Calculated properties

When NiAs-type SV is calculated with WC, the DOS within ~0.4 eV of EF is 0.799 states/eV per atom. When Lu replacing Ir in IrSn (P-3m1) (1 in 18) is calculated with HSE12, the DOS within ~0.4 eV of EF is 0.295 states/eV per atom. When As2Ga4NP (Pmm2) is calculated with r2SCAN+SOC, the DOS within ~0.4 eV of EF is 0.026 states/eV per atom. We ran optB88-vdW on neutral antisite Hf on the Nb sublattice in HfIrNb2O8 (Cmmm) (24-atom cell) and found that its DOS within ~0.4 eV of EF is 0.110 states/eV per atom.